First-principles data

Sc3ZnAl3Ge2 (P-62m), (10-10) surface, 11.7 Å film by HISS (remark: doubtful: it includes the strain energy of another functional's geometry) -> surface energy γ 1.18 J m⁻²
SnTi2Mg (No. 123) by HSE06 -> incompressibility 99 GPa
Hf5Fe4Al (P4/mmm), Zr substituting for Hf (site 1 of 3), 1 in 20 by PBEsol -> electronic density of states near the Fermi level (within about 0.4 eV) 0.631 states/eV per atom, spin polarisation near the Fermi level 27.79 %, cell spin magnetic moment 3.948 μ_B, highest spin magnetic moment among all atomic sites 0.647 μ_B
(110)-oriented Zn4AuPt3 surface (No. 123), 8.1 Å film by r²SCAN+SOC (remark: doubtful: it includes the strain energy of another functional's geometry) -> surface energy γ 1.60 J m⁻²
Sr3InO (Pm-3m), Cd substituting for In, 1 in 8 by PET-OMat-S (machine-learned potential) -> substitutional energy 0.54 eV
Al5ZnS8 (No. 216), P_S (next to 3 Al and 1 Zn), 1 in 32 by PBEsol (remark: doubtful) -> substitutional energy 0.63 eV
CuIr9V2 (No. 123), neutral Vac_Ir (site 4 of 4), 48-atom cell by PBEsol -> electronic density of states near the Fermi level (within about 0.4 eV) 0.803 states/eV per atom
IrIn2BiO8 (Cmmm), (010) surface, 10.4 Å film by mBEEF (remark: not the ground state) -> magnetic moment per atom 0.16 μB/atom
Ag4RuY5, (101) film, about 10 Å thick (on the ordered crystal's own axes) by rev-vdW-DF2 -> electronic density of states near the Fermi level (within about 0.2 eV) 0.886 states/eV per atom
LaMn4Al8 (I4/mmm), neutral Mn interstitial, 26-atom cell, from the pure elements by HSE06 (remark: not the ground state; doubtful: it includes the strain energy of another functional's geometry) -> formation energy 4.09 eV
CuNi5Ge2 (No. 55), Bi_Ge, 1 in 8 by r²SCAN+SOC -> electronic density of states near the Fermi level (within about 0.4 eV) 0.534 states/eV per atom
Zr3Fe2Si4 (No. 12) by SevenNet-0 (machine-learned potential) -> volume 15.5 Å^3/atom
A15 Nb3Ge, Pb_Ge, 1 in 8 by r2SCAN -> electronic density of states near the Fermi level (within about 0.4 eV) 1.022 states/eV per atom
Ir2Cr2Ti3Hf (No. 107) by r2SCAN -> incompressibility 205 GPa
(10-10)-oriented AlLa6Sb2 surface (No. 189), 22.0 Å film by PET-OMAD-S (machine-learned potential) (remark: doubtful: the cell isn't fully relaxed) -> surface energy γ 0.61 J m⁻²
Ga2AlIn2P4As (No. 8) by PET-OMAD-S (machine-learned potential) -> polycrystalline shear modulus in the Voigt-Reuss-Hill approximation 34.96 GPa, Young's modulus E in the Hill approximation 89.86 GPa, highest zone-center phonon frequency of the computed cell 416.1 cm⁻¹, ΔE_mix vs. Imm2 In2Al3P4As and Imm2 In2Ga3P4As -0.991 meV atom⁻¹, ν_VRH 0.285, empirically estimated Vickers hardness 5.280 GPa